The reaction OH(surface) + 1/2 Br2(g) → Br(surface) + 1/2 O2(g) + 1/2 H2(g) on a-HfO2, initial OH density 6.7 nm⁻², OH → Br exchange 5.0 nm⁻² (surface area of 1.20 nm² per cell) was studied in HSE06//r2SCAN+rVV10 (remark: not checked against measurements; a rebuilt layer, which a real surface needn't reach; one patch of a glass that a learned potential made), where its mean energy change of the reaction on going from zero to this coverage equals 1.82 eV.